Simulation summary

* gas-phase pre-insertion complex of NiCl$_2$ and SiHCl leading to Ni(SiHCl$_2$)Cl, triplet: ωB97X-D3(BJ) entropy minus the summed entropies of the isolated reactants, all at 1 bar and 298 K -142.9 J/(mol K), Ni–Cl distance for the extra bond between the two reactants 2.25 Å, Mayer bond order (MBO) of the additional Ni–Cl bond linking the reactants 0.63, Hirshfeld partial charge summed over the first reactant's atoms 0.04 e, net spin population on the first reactant fragment 1.92
* clean bixbyite Sc$_2$O$_3$(111), ligand transfer O* + CCl4 → O-CCl3* + Cl*, which hands Cl to a top Sc atom (originally bonded to 5 O), 1.67 nm² cell: rev-vdW-DF2//r2SCAN+rVV10 (remark: not checked against measurements; the ligand ends on another atom) reaction energy relative to the separated reactants -2.96 eV
* metal-ferroelectric-metal stack of (111)-oriented Pca2_1 Hf$_{0.5}$Zr$_{0.5}$O$_2$ and Pt(111) electrodes at zero bias, 6 cation planes thick, ordered alloy, fcc Pt strained to fit the film, abrupt single-domain model, polarization counted from cubic fluorite, with 1/2 O added and 1/2 H added for each outermost cation at its top interface, polarized toward the top interface, planes counted from the interface that the polarization points away from: r2SCAN+rVV10 (remark: not checked against measurements; an electrode reconstructed) out-of-plane polar offset Δz(cation–anion) at cation plane 1 0.14 Å, out-of-plane polar offset Δz(cation–anion) at cation plane 2 0.19 Å, out-of-plane polar offset Δz(cation–anion) at cation plane 3 0.19 Å, out-of-plane polar offset Δz(cation–anion) at cation plane 4 0.19 Å, out-of-plane polar offset Δz(cation–anion) at cation plane 5 0.19 Å, out-of-plane polar offset Δz(cation–anion) at cation plane 6 0.24 Å
* non-crystalline In–Ga–Zn oxide with [In]:[Ga]:[Zn] = 2:3:1, O atom (neighbours Ga at 1.82 Å (which has 4 O), Ga at 1.86 Å (4 O), Zn at 1.91 Å (3 O); 3.62 Å from the defect) at an O vacancy (charge 0; the missing O was bonded to 2 Ga and 1 Zn; nearest metals Ga at 0.9 Å, Ga at 2.0 Å, Zn at 2.2 Å, Zn at 2.9 Å and Ga at 3.2 Å): r2SCAN ΔSCF (remark: not checked against measurements; a learned potential made the glass; includes a lasting rearrangement of the glass) XPS chemical shift ΔE$_b$ of the O 1s level relative to its mean in the defect-free film 0.76 eV
* sinoite (disilicon dinitride oxide), P atom occupying a Si lattice site neighboring a C atom occupying a N lattice site, charge +1, spin 1/2, about C1 symmetry, nucleus: Si with 1 O at 1.62 Å, 2 N at 1.71 to 1.72 Å and 1 C at 1.83 Å, 1.83 Å from the atom with the most spin, mean of 2 alike: DD-PBE0 on HSE06 geometries (remark: the isotropic part lacks core polarization) isotropic hyperfine constant a(²⁹Si) 34.9 MHz, anisotropic ²⁹Si hyperfine constant b (A∥ = a + 2b) 0.97 MHz
* single O$_2$ molecule on suspended 1H-MoS$_2$ monolayer with two V_S, upper and lower face, at the nearest possible sites: HSE06-D3(BJ) on r2SCAN+rVV10 geometries (remark: r2SCAN+rVV10 missed its lab check on the few such cases measured; one such state, which may not be the lowest) energy change on dissociative chemisorption from the free gas -8.44 eV
* a-In-Ga-O (cation ratio In:Ga = 3:1), O atom (of a hydroxyl; neighbours Ga at 2.24 Å (which has 6 O), In at 2.26 Å (5 O), In at 2.28 Å (6 O); H at 0.969 Å; 0.97 Å from the defect) at interstitial H (charge -1; as a hydroxyl; nearest metals Ga at 2.4 Å, In at 2.6 Å, In at 2.7 Å, In at 2.8 Å and In at 2.9 Å): r2SCAN ΔSCF (remark: a learned potential made the glass; metals trap two of the electrons, and in HSE06 such forms are almost never as stable as charge +1; includes a lasting rearrangement of the glass; without the cell's charged background, about 0.2 eV higher per unit of positive charge) XPS chemical shift ΔE$_b$ of the O 1s level relative to its mean in the defect-free film 1.48 eV
* P42/nmc tetragonal Hf$_{0.5}$Zr$_{0.5}$O$_2$ containing 12.5% lanthanum and 6.25% molybdenum on the metal sites, stress-free, one quasi-random Hf13Zr13La4Mo2O64 cell: r²SCAN (remark: not checked against measurements; the tetragonal cell is distorted, and is tetragonal only on average) shortest pseudocubic lattice parameter 5.160 Å, median of the three pseudocubic lattice parameters 5.163 Å, longest pseudocubic axis 5.343 Å